Simulation summary

formula  space group  case  functional  result
TaPd5  Cmmm  +0.8% biaxial strain in the (010) plane  GGA-PBEsol  density of states within about 0.2 eV of the Fermi energy 0.524 states/eV per atom; elastic strain energy 1.471 meV atom⁻¹; mean biaxial stress (tension positive) 2.046 GPa
BaAsSi  P-6m2  -  SCAN  theoretical electronic band gap 0.00 eV